| Crystal | Symmetry | System | Theory | Remark | Work function Φ [eV] |
|---|---|---|---|---|---|
| (001) Sc₃SeS₂ surface | Immm, no. 71 | 11.1 Å film | LDA | - | 3.21 |
| (010) PdNiGe₂ surface | P2₁/m, no. 11 | 3.5 Å film | PBEsol | - | 4.90 |
| (100) TiSiNbGe₃ surface | C2, no. 5 | 6.4 Å film | r²SCAN | - | 4.30 |
| (112̄0) GePbC surface | P3̄m1, no. 164 | 5.8 Å film | r²SCAN | - | 4.68 |
| HfNb₂Ge | - | (001)-cut slab, about 8 Å thick (on the ordered crystal's own axes), with Ta for the outermost Nb | r²SCAN | - | 4.38 |
| W₅Ag | - | (010)-cut slab, about 14 Å thick ({100} on the underlying cubic axes), with Re for the outermost W | HSE06 | - | 4.34 |
| (112̄0) Co₃Pd₃Ni surface | R3m, no. 160 | 5.2 Å film | PBEsol | - | 4.73 |
| ScZr₂Co | - | (100)-cut slab, about 9 Å thick (on the ordered crystal's own axes), with Fe for the outermost Co | r²SCAN | doubtful | 3.36 |
| (010) Ta₃NbV surface | C2/m, no. 12 | 9.1 Å film | HSE06 | - | 4.83 |
| (010) La₆C₂N surface | C2/m, no. 12 | 5.5 Å film | HSE06 | - | 2.61 |
| V4InAlC2 | P-6m2 | (11-20) surface, 4.4 Å film | PBEsol | - | 4.23 |
| HfTiBi | Pnma | (010) surface, 7.6 Å film | r2SCAN+SOC | - | 3.68 |